Mg3PtN (magnesium platinum nitride) (Pm-3m) by r2SCAN -> wavelength of the reflectance dip 700 nm, reflectance at the local minimum of the reflection spectrum 22 %
La2TiRh4Sb3 (lanthanum titanium rhodium antimonide) (P-4m2) by r2SCAN -> rhodium 4d occupation number per atom 8.4, band center ε_4d − EF of occupied Rh states -2.74 eV, antimony 5s occupation number per atom 1.5, band center ε_5s − EF of occupied Sb states -10.31 eV, antimony 5p occupation number per atom 3.4, band center ε_5p − EF of occupied Sb states -3.82 eV
Tl2VI2Br4 (Immm) by r2SCAN+U+rVV10 shifted to the HSE06 gap -> a-axis refractive index at 589 nm 2.77, b-axis refractive index at 589 nm 3.25, nc(589 nm) 2.24
ZrNi8Au3 intermetallic (R3m) by r2SCAN -> magnetization M 0.25 Bohr magnetons per atom